Relaxed structures from a DFT study of W(NtBu)2(NMe2)2 adsorbed on bare MgO(100)

They can include metastable forms and reference structures, such as a clean host or a free molecule. Learned potentials proposed many of the starting structures, and made any amorphous part.

A slab (C12H30Mg60N4O60W), relaxed in r2SCAN+rVV10 with the first 40 atoms held:
167
Lattice="13.266 0 0 0 13.266 0 0 0 28" pbc="T T F"
O 4.658 0.65 5
O 11.291 0.65 5
Mg 2.667 1.313 5.04
Mg 9.3 1.313 5.04
O 0.678 1.977 5
O 7.311 1.977 5
Mg 5.321 2.64 5.04
Mg 11.954 2.64 5.04
O 3.332 3.303 5
O 9.965 3.303 5
Mg 1.341 3.966 5.04
Mg 7.974 3.966 5.04
O 5.985 4.63 5
O 12.618 4.63 5
Mg 3.994 5.293 5.04
Mg 10.627 5.293 5.04
O 2.005 5.956 5
O 8.638 5.956 5
Mg 0.014 6.62 5.04
Mg 6.647 6.62 5.04
O 4.658 7.283 5
O 11.291 7.283 5
Mg 2.667 7.946 5.04
Mg 9.3 7.946 5.04
O 0.678 8.61 5
O 7.311 8.61 5
Mg 5.321 9.273 5.04
Mg 11.954 9.273 5.04
O 3.332 9.936 5
O 9.965 9.936 5
Mg 1.341 10.6 5.04
Mg 7.974 10.6 5.04
O 5.985 11.263 5
O 12.618 11.263 5
Mg 3.994 11.926 5.04
Mg 10.627 11.926 5.04
O 2.005 12.589 5
O 8.638 12.589 5
Mg 0.014 13.253 5.04
Mg 6.647 13.253 5.04
Mg 11.291 0.648 7.116
Mg 4.659 0.651 7.117
O 2.669 1.314 7.117
O 9.3 1.309 7.114
Mg 0.679 1.977 7.113
Mg 7.314 1.976 7.118
O 5.322 2.64 7.118
O 11.954 2.639 7.114
Mg 3.335 3.301 7.115
Mg 9.966 3.311 7.132
O 1.348 3.969 7.111
O 7.976 3.966 7.119
Mg 5.988 4.629 7.114
Mg 12.606 4.632 7.134
O 3.995 5.291 7.118
Mg 2.01 5.953 7.114
O 6.646 6.62 7.114
O 13.251 6.629 7.142
Mg 4.659 7.283 7.112
Mg 11.277 7.287 7.062
O 2.668 7.939 7.11
Mg 0.667 8.614 7.135
Mg 7.314 8.61 7.123
O 5.313 9.276 7.109
Mg 3.329 9.937 7.11
O 1.342 10.6 7.113
O 7.972 10.602 7.112
Mg 5.983 11.265 7.114
Mg 12.614 11.255 7.132
O 3.993 11.928 7.116
O 10.63 11.924 7.119
Mg 2.004 12.591 7.116
Mg 8.64 12.589 7.113
O 0.018 13.257 7.114
O 6.647 13.254 7.117
O 10.639 5.325 7.165
Mg 8.653 5.962 7.157
O 9.326 7.938 7.17
O 11.944 9.24 7.166
Mg 9.973 9.922 7.156
O 11.295 0.648 9.238
O 4.658 0.653 9.239
Mg 2.671 1.31 9.197
Mg 9.301 1.309 9.194
O 0.682 1.972 9.236
O 7.306 1.976 9.24
Mg 5.32 2.638 9.197
Mg 11.96 2.63 9.185
O 3.331 3.3 9.238
O 9.959 3.266 9.225
Mg 1.348 3.952 9.185
Mg 7.969 3.961 9.196
O 5.977 4.625 9.239
O 12.65 4.627 9.199
Mg 3.996 5.288 9.198
O 2.018 5.949 9.246
O 8.614 5.957 9.233
Mg 0.074 6.598 9.2
Mg 6.631 6.605 9.185
O 4.652 7.282 9.232
Mg 2.679 7.949 9.183
O 0.705 8.59 9.201
O 7.263 8.63 9.209
Mg 5.31 9.282 9.179
O 3.334 9.939 9.234
O 9.944 9.948 9.231
Mg 1.353 10.602 9.185
Mg 7.97 10.623 9.18
O 5.98 11.273 9.235
O 12.639 11.294 9.223
Mg 3.997 11.931 9.195
Mg 10.628 11.933 9.196
O 2.014 12.591 9.238
O 8.636 12.597 9.237
Mg 0.02 13.254 9.193
Mg 6.646 13.259 9.197
Mg 10.614 5.217 9.389
Mg 9.181 7.986 9.363
Mg 11.986 9.341 9.386
O 11.338 7.266 9.75
H 6.534 7.692 11.29
H 7.404 9.927 11.449
N 10.743 5.298 11.564
N 12.015 9.213 11.559
H 11.847 3.503 11.745
H 12.828 4.97 11.736
H 8.656 5.183 11.704
H 0.633 8.262 11.734
H 0.692 10.026 11.742
H 10.392 10.533 11.679
W 10.931 7.402 11.83
N 9.226 7.939 11.804
H 9.509 3.647 11.98
H 11.983 11.274 11.976
C 11.881 4.552 12.083
C 0.108 9.154 12.081
C 11.364 10.382 12.15
C 9.535 4.73 12.163
H 7.104 6.356 12.333
C 6.875 7.421 12.29
C 7.72 9.751 12.479
C 8.09 8.276 12.67
H 8.553 10.407 12.727
H 6.053 7.621 12.981
H 6.877 10.007 13.126
H 11.886 4.539 13.181
H 0.12 9.164 13.178
H 11.217 10.281 13.236
H 9.487 4.889 13.251
N 11.443 7.24 13.513
C 8.421 8.032 14.139
H 0.256 5.617 14.19
H 0.814 7.295 14.163
H 8.652 6.98 14.306
H 9.287 8.621 14.437
C 0.207 6.574 14.71
C 12.02 7.06 14.821
H 7.569 8.31 14.762
H 11.196 5.062 15.108
H 12.581 9.151 15.081
C 11.204 6.028 15.614
C 11.995 8.389 15.593
H 0.637 6.446 15.705
H 10.174 6.362 15.736
H 10.974 8.755 15.702
H 11.642 5.892 16.606
H 12.415 8.244 16.591

A slab (C12H30Mg60N4O60W), relaxed in r2SCAN+rVV10 with the first 40 atoms held:
167
Lattice="13.266 0 0 0 13.266 0 0 0 28" pbc="T T F"
O 4.658 0.65 5
O 11.291 0.65 5
Mg 2.667 1.313 5.04
Mg 9.3 1.313 5.04
O 0.678 1.977 5
O 7.311 1.977 5
Mg 5.321 2.64 5.04
Mg 11.954 2.64 5.04
O 3.332 3.303 5
O 9.965 3.303 5
Mg 1.341 3.966 5.04
Mg 7.974 3.966 5.04
O 5.985 4.63 5
O 12.618 4.63 5
Mg 3.994 5.293 5.04
Mg 10.627 5.293 5.04
O 2.005 5.956 5
O 8.638 5.956 5
Mg 0.014 6.62 5.04
Mg 6.647 6.62 5.04
O 4.658 7.283 5
O 11.291 7.283 5
Mg 2.667 7.946 5.04
Mg 9.3 7.946 5.04
O 0.678 8.61 5
O 7.311 8.61 5
Mg 5.321 9.273 5.04
Mg 11.954 9.273 5.04
O 3.332 9.936 5
O 9.965 9.936 5
Mg 1.341 10.6 5.04
Mg 7.974 10.6 5.04
O 5.985 11.263 5
O 12.618 11.263 5
Mg 3.994 11.926 5.04
Mg 10.627 11.926 5.04
O 2.005 12.589 5
O 8.638 12.589 5
Mg 0.014 13.253 5.04
Mg 6.647 13.253 5.04
Mg 4.66 0.649 7.118
Mg 11.292 0.65 7.112
O 2.669 1.313 7.118
O 9.301 1.312 7.113
Mg 0.681 1.975 7.116
Mg 7.313 1.985 7.133
O 5.323 2.639 7.12
O 11.961 2.643 7.111
Mg 3.335 3.302 7.115
Mg 9.953 3.305 7.134
O 1.342 3.965 7.118
Mg 12.623 4.627 7.114
O 3.993 5.293 7.115
O 10.598 5.303 7.142
Mg 2.006 5.956 7.113
Mg 8.623 5.96 7.062
O 0.015 6.613 7.11
Mg 4.66 7.283 7.122
Mg 11.279 7.287 7.135
O 2.66 7.95 7.109
Mg 0.675 8.611 7.11
O 5.318 9.275 7.111
O 11.954 9.273 7.114
Mg 3.33 9.939 7.113
Mg 9.96 9.928 7.132
O 1.34 10.601 7.117
O 7.977 10.597 7.119
Mg 5.987 11.262 7.113
Mg 12.616 11.265 7.116
O 3.994 11.928 7.118
O 10.631 11.93 7.114
Mg 2.005 12.59 7.117
Mg 8.638 12.587 7.116
O 6.647 13.249 7.114
O 0.016 13.254 7.117
O 7.986 3.998 7.165
Mg 6 4.635 7.158
O 6.673 6.61 7.17
O 9.291 7.913 7.166
Mg 7.319 8.595 7.156
O 4.653 0.65 9.241
O 11.295 0.646 9.236
Mg 2.667 1.312 9.198
Mg 9.308 1.302 9.185
O 7.306 1.939 9.226
O 0.678 1.973 9.238
Mg 5.316 2.634 9.197
Mg 11.961 2.625 9.184
O 3.324 3.298 9.24
O 9.998 3.3 9.196
Mg 1.343 3.962 9.198
O 5.962 4.629 9.236
O 12.631 4.622 9.246
Mg 3.978 5.278 9.189
Mg 10.687 5.272 9.199
O 1.998 5.956 9.23
Mg 0.027 6.623 9.183
O 4.611 7.307 9.206
O 11.318 7.263 9.203
Mg 2.656 7.957 9.177
O 0.68 8.613 9.234
O 7.289 8.62 9.23
Mg 5.314 9.295 9.178
Mg 11.965 9.276 9.186
O 3.327 9.946 9.236
O 9.985 9.967 9.223
Mg 1.343 10.605 9.196
Mg 7.974 10.606 9.197
O 5.982 11.27 9.237
O 12.626 11.264 9.238
Mg 3.993 11.932 9.198
Mg 10.633 11.927 9.193
O 2.004 12.592 9.239
O 8.641 12.587 9.238
Mg 0.018 13.25 9.197
Mg 6.648 13.248 9.194
Mg 7.963 3.889 9.391
Mg 6.528 6.658 9.362
Mg 9.331 8.015 9.385
O 8.687 5.94 9.751
H 3.878 6.466 11.23
N 8.115 3.968 11.569
N 9.343 7.898 11.557
H 4.872 8.662 11.569
H 9.254 2.192 11.744
H 10.207 3.677 11.727
H 6.029 3.83 11.749
H 11.241 6.978 11.734
H 11.271 8.744 11.741
H 7.698 9.193 11.676
W 8.281 6.073 11.832
N 6.567 6.581 11.809
H 6.903 2.298 11.975
H 9.279 9.961 11.962
C 9.27 3.242 12.08
H 4.404 5.021 12.143
C 10.702 7.862 12.08
C 8.674 9.06 12.143
C 6.923 3.378 12.179
C 4.195 6.09 12.203
C 5.102 8.376 12.598
C 5.422 6.879 12.677
H 3.368 6.236 12.901
H 5.934 8.976 12.964
H 9.282 3.231 13.178
H 10.715 7.874 13.178
H 4.221 8.597 13.205
H 8.535 8.963 13.231
H 6.897 3.515 13.27
N 8.794 5.921 13.515
C 5.71 6.508 14.128
H 10.892 4.336 14.22
H 5.898 5.438 14.218
H 11.424 6.022 14.183
H 6.588 7.04 14.492
C 10.824 5.296 14.732
C 9.363 5.76 14.829
H 4.853 6.767 14.753
H 8.573 3.751 15.123
H 9.899 7.858 15.079
C 8.557 4.72 15.623
C 9.31 7.095 15.588
H 7.52 5.036 15.731
H 11.249 5.183 15.732
H 8.284 7.453 15.674
H 8.988 4.599 16.619
H 9.714 6.964 16.595

A slab (C12H30Mg60N4O60W), relaxed in r2SCAN+rVV10 with the first 40 atoms held:
167
Lattice="13.266 0 0 0 13.266 0 0 0 28" pbc="T T F"
O 4.658 0.65 5
O 11.291 0.65 5
Mg 2.667 1.313 5.04
Mg 9.3 1.313 5.04
O 0.678 1.977 5
O 7.311 1.977 5
Mg 5.321 2.64 5.04
Mg 11.954 2.64 5.04
O 3.332 3.303 5
O 9.965 3.303 5
Mg 1.341 3.966 5.04
Mg 7.974 3.966 5.04
O 5.985 4.63 5
O 12.618 4.63 5
Mg 3.994 5.293 5.04
Mg 10.627 5.293 5.04
O 2.005 5.956 5
O 8.638 5.956 5
Mg 0.014 6.62 5.04
Mg 6.647 6.62 5.04
O 4.658 7.283 5
O 11.291 7.283 5
Mg 2.667 7.946 5.04
Mg 9.3 7.946 5.04
O 0.678 8.61 5
O 7.311 8.61 5
Mg 5.321 9.273 5.04
Mg 11.954 9.273 5.04
O 3.332 9.936 5
O 9.965 9.936 5
Mg 1.341 10.6 5.04
Mg 7.974 10.6 5.04
O 5.985 11.263 5
O 12.618 11.263 5
Mg 3.994 11.926 5.04
Mg 10.627 11.926 5.04
O 2.005 12.589 5
O 8.638 12.589 5
Mg 0.014 13.253 5.04
Mg 6.647 13.253 5.04
Mg 4.656 0.647 7.116
Mg 11.291 0.652 7.11
O 2.669 1.312 7.117
O 9.294 1.313 7.11
Mg 0.68 1.977 7.116
Mg 7.308 1.971 7.114
O 5.324 2.634 7.112
O 11.955 2.639 7.113
Mg 3.331 3.302 7.113
Mg 9.968 3.314 7.134
O 1.345 3.963 7.114
O 7.983 3.997 7.142
Mg 5.987 4.642 7.135
Mg 12.61 4.633 7.132
O 3.994 5.293 7.114
Mg 2.003 5.956 7.116
Mg 8.642 5.97 7.062
O 0.013 6.617 7.119
Mg 4.666 7.282 7.132
O 2.664 7.947 7.114
Mg 0.677 8.607 7.113
O 5.321 9.271 7.119
O 11.956 9.275 7.114
Mg 3.331 9.933 7.117
Mg 9.965 9.934 7.122
O 1.343 10.6 7.117
O 7.974 10.602 7.112
Mg 5.983 11.259 7.114
Mg 12.62 11.264 7.114
O 3.994 11.925 7.117
O 10.63 11.934 7.109
Mg 2.005 12.588 7.117
Mg 8.637 12.589 7.112
O 0.017 13.254 7.116
O 6.646 13.252 7.117
O 10.594 5.303 7.165
O 6.68 6.609 7.166
Mg 11.277 7.274 7.157
O 9.293 7.921 7.17
Mg 7.317 8.595 7.157
O 4.654 0.65 9.238
O 11.293 0.647 9.234
Mg 2.665 1.31 9.197
Mg 9.304 1.302 9.183
O 0.679 1.967 9.238
O 7.304 1.964 9.246
Mg 5.307 2.633 9.185
Mg 11.957 2.628 9.185
O 3.327 3.299 9.237
O 9.945 3.275 9.2
Mg 7.953 3.908 9.2
Mg 1.343 3.961 9.193
O 5.982 4.598 9.201
O 12.649 4.608 9.224
Mg 3.985 5.287 9.186
O 2.003 5.952 9.238
Mg 0.022 6.619 9.195
O 4.621 7.289 9.224
O 11.304 7.302 9.232
Mg 2.664 7.947 9.194
O 0.686 8.612 9.238
O 7.314 8.634 9.231
Mg 5.316 9.279 9.197
Mg 11.979 9.277 9.183
O 3.331 9.942 9.24
O 9.98 9.986 9.208
Mg 1.347 10.602 9.197
Mg 7.96 10.616 9.18
O 5.98 11.27 9.238
O 12.626 11.268 9.234
Mg 3.993 11.927 9.197
Mg 10.635 11.938 9.179
O 2.007 12.589 9.239
O 8.635 12.596 9.233
Mg 0.02 13.25 9.195
Mg 6.643 13.251 9.198
Mg 10.696 5.259 9.387
Mg 6.573 6.636 9.387
Mg 9.343 8.067 9.362
O 8.622 5.908 9.751
H 11.2 9.975 11.32
H 8.907 10.678 11.397
N 10.561 5.215 11.562
N 6.66 6.534 11.56
H 9.582 3.346 11.737
H 11.345 3.26 11.745
H 6.3 4.455 11.735
H 4.848 5.46 11.745
H 11.903 6.819 11.69
H 6.569 8.624 11.682
W 8.761 6.321 11.829
N 9.34 8.013 11.8
H 12.622 5.219 11.982
H 5.026 7.789 11.982
C 10.483 3.858 12.083
C 5.897 5.408 12.082
C 11.738 5.849 12.157
C 6.112 7.754 12.153
C 11.166 9.566 12.331
H 11.868 8.738 12.425
C 8.8 10.322 12.423
H 7.761 10.062 12.619
C 9.733 9.131 12.665
H 11.478 10.358 13.014
H 9.078 11.148 13.083
H 10.492 3.846 13.181
H 5.882 5.404 13.18
H 11.637 5.993 13.244
H 6.283 7.81 13.24
N 8.588 5.815 13.513
C 9.668 8.742 14.138
H 8.642 3.18 14.184
H 6.964 3.738 14.171
H 10.345 7.913 14.342
H 8.659 8.432 14.406
C 7.909 3.791 14.711
C 8.392 5.245 14.822
H 9.955 9.593 14.759
H 10.486 4.705 15.099
H 6.386 6.057 15.088
C 9.711 5.277 15.61
C 7.348 6.061 15.6
H 7.76 3.368 15.707
H 10.062 6.301 15.734
H 7.673 7.095 15.717
H 9.56 4.843 16.601
H 7.21 5.631 16.595

A slab (C12H30Mg60N4O60W), relaxed in r2SCAN+rVV10 with the first 40 atoms held:
167
Lattice="13.266 0 0 0 13.266 0 0 0 28" pbc="T T F"
O 4.658 0.65 5
O 11.291 0.65 5
Mg 2.667 1.313 5.04
Mg 9.3 1.313 5.04
O 0.678 1.977 5
O 7.311 1.977 5
Mg 5.321 2.64 5.04
Mg 11.954 2.64 5.04
O 3.332 3.303 5
O 9.965 3.303 5
Mg 1.341 3.966 5.04
Mg 7.974 3.966 5.04
O 5.985 4.63 5
O 12.618 4.63 5
Mg 3.994 5.293 5.04
Mg 10.627 5.293 5.04
O 2.005 5.956 5
O 8.638 5.956 5
Mg 0.014 6.62 5.04
Mg 6.647 6.62 5.04
O 4.658 7.283 5
O 11.291 7.283 5
Mg 2.667 7.946 5.04
Mg 9.3 7.946 5.04
O 0.678 8.61 5
O 7.311 8.61 5
Mg 5.321 9.273 5.04
Mg 11.954 9.273 5.04
O 3.332 9.936 5
O 9.965 9.936 5
Mg 1.341 10.6 5.04
Mg 7.974 10.6 5.04
O 5.985 11.263 5
O 12.618 11.263 5
Mg 3.994 11.926 5.04
Mg 10.627 11.926 5.04
O 2.005 12.589 5
O 8.638 12.589 5
Mg 0.014 13.253 5.04
Mg 6.647 13.253 5.04
Mg 4.661 0.661 7.125
Mg 11.29 0.651 7.117
O 2.662 1.31 7.112
O 9.3 1.31 7.122
Mg 0.678 1.978 7.112
Mg 7.302 1.992 7.146
O 5.323 2.639 7.14
O 11.958 2.638 7.114
Mg 3.343 3.304 7.125
Mg 9.955 3.306 7.123
O 1.338 3.97 7.114
O 7.974 3.964 7.141
Mg 5.994 4.613 7.146
Mg 12.618 4.631 7.112
O 4 5.295 7.126
O 10.633 5.297 7.113
Mg 8.629 5.948 7.127
Mg 2.008 5.955 7.118
O 0.016 6.622 7.12
O 6.645 6.617 7.128
Mg 4.662 7.278 7.118
Mg 11.29 7.285 7.114
O 2.666 7.947 7.119
O 9.301 7.952 7.116
Mg 0.677 8.61 7.117
Mg 7.31 8.605 7.121
O 5.322 9.275 7.119
O 11.954 9.274 7.12
Mg 3.331 9.935 7.115
Mg 9.963 9.937 7.118
O 1.34 10.599 7.12
O 7.973 10.599 7.123
Mg 5.984 11.264 7.117
Mg 12.616 11.263 7.119
O 3.993 11.923 7.117
O 10.627 11.926 7.121
Mg 2.004 12.588 7.115
Mg 8.636 12.591 7.118
O 0.013 13.251 7.12
O 6.649 13.251 7.123
O 4.639 0.632 9.23
O 11.291 0.649 9.246
Mg 2.659 1.314 9.172
Mg 9.304 1.308 9.188
O 0.675 1.976 9.24
Mg 11.961 2.642 9.182
O 3.308 3.311 9.21
O 9.994 3.304 9.217
Mg 1.341 3.969 9.184
O 12.622 4.634 9.24
Mg 3.997 5.294 9.206
Mg 10.633 5.3 9.174
O 2.006 5.961 9.247
O 8.645 5.979 9.218
Mg 0.017 6.621 9.198
Mg 6.647 6.614 9.216
O 4.658 7.291 9.227
O 11.295 7.285 9.242
Mg 2.663 7.95 9.191
Mg 9.302 7.948 9.188
O 0.677 8.612 9.242
Mg 5.319 9.276 9.191
Mg 11.954 9.272 9.198
O 3.329 9.936 9.243
O 9.965 9.935 9.243
Mg 1.338 10.6 9.199
Mg 7.974 10.598 9.201
O 5.982 11.263 9.247
O 12.616 11.262 9.244
Mg 3.988 11.923 9.187
Mg 10.627 11.924 9.2
O 1.998 12.588 9.242
O 8.639 12.583 9.248
Mg 6.646 13.249 9.19
Mg 0.012 13.252 9.198
O 7.317 1.955 9.278
Mg 5.299 2.634 9.324
Mg 7.999 3.971 9.322
O 5.987 4.625 9.297
O 7.309 8.613 9.252
H 3.948 7.321 11.411
H 9.898 2.726 11.517
H 4.859 0.531 11.609
H 3.007 2.062 11.719
N 8.258 4.011 11.741
H 10.083 5.063 11.675
N 5.047 2.612 11.799
H 3.303 3.803 11.812
H 8.635 6.086 11.761
H 6.346 8.082 11.758
H 8.378 1.9 11.88
H 6.486 1.071 12.021
C 8.978 2.785 12.108
C 9.082 5.162 12.119
C 5.424 1.253 12.207
C 3.646 2.835 12.167
N 5.674 5.604 12.424
W 6.373 3.98 12.455
C 3.828 7.162 12.485
H 3.11 6.356 12.647
C 6.192 7.93 12.831
H 3.44 8.074 12.945
C 5.191 6.798 13.085
H 9.227 2.774 13.177
H 9.221 5.211 13.208
H 5.228 1.092 13.275
H 3.513 2.776 13.257
H 7.158 7.692 13.281
H 5.829 8.866 13.263
N 6.644 3.458 14.104
C 5.043 6.558 14.586
H 4.323 5.758 14.77
H 8.251 1.534 14.993
H 5.999 6.269 15.023
H 4.69 7.465 15.082
H 6.578 1.006 15.216
C 6.873 3.141 15.487
H 8.892 3.933 15.494
C 7.348 1.684 15.586
H 4.787 2.684 15.857
C 7.959 4.067 16.045
H 7.657 5.112 15.959
C 5.576 3.304 16.287
H 5.245 4.341 16.282
H 7.566 1.428 16.625
H 8.145 3.844 17.098
H 5.733 2.995 17.323

The free adsorbate (C12H30N4W), relaxed in r2SCAN+rVV10:
47
C12H30N4W
W 0.323 -0.11 -0.672
C -2.879 2.229 -0.325
C -2.659 0.741 -0.03
C -3.735 -0.096 -0.732
C -2.713 0.495 1.48
N -1.377 0.358 -0.549
H -2.839 2.412 -1.4
H -2.102 2.827 0.154
H -3.853 2.555 0.047
H -3.57 -1.158 -0.544
H -4.729 0.173 -0.368
H -3.702 0.073 -1.81
H -1.931 1.068 1.981
H -2.554 -0.563 1.694
H -3.682 0.793 1.888
C 0.566 -1.344 2.963
C 1.569 -0.454 2.223
C 1.574 0.952 2.834
C 2.973 -1.066 2.314
N 1.203 -0.362 0.837
H -0.432 -0.91 2.908
H 0.536 -2.336 2.509
H 0.846 -1.448 4.014
H 2.273 1.595 2.296
H 0.579 1.394 2.763
H 1.869 0.915 3.885
H 2.979 -2.065 1.874
H 3.293 -1.143 3.355
H 3.692 -0.448 1.774
C 1.455 -2.762 -1.566
N 0.374 -1.801 -1.671
C -0.653 -2.246 -2.593
H 1.953 -2.904 -2.535
H 2.198 -2.427 -0.844
H 1.075 -3.742 -1.245
H -0.25 -2.36 -3.609
H -1.473 -1.532 -2.625
H -1.053 -3.223 -2.287
C 0.603 2.209 -2.59
N 1.245 1.343 -1.62
C 2.644 1.685 -1.441
H 0.688 3.262 -2.288
H -0.452 1.962 -2.685
H 1.073 2.111 -3.579
H 3.097 1.054 -0.679
H 2.75 2.735 -1.133
H 3.205 1.558 -2.376
